Simulation summary

With r²SCAN, we obtain for brittle cleavage along a (111) sheet of Te solutes occupying Cu lattice sites in Cu (copper) in Fm-3m (tellurium sheet concentration 4.52/nm², equivalent to 1 in every 4 primitive planar cells, neutral supercell, split at an interlayer distance of 2.06 Å) (remark: not checked against measurements) a W_sep(with Te) − W_sep(pure) per Te atom for rigid cleavage of -1.92 eV, a peak tensile stress in unrelaxed cleavage of 12.8 GPa and a relative change in peak traction with respect to the pure crystal of -42.3 %.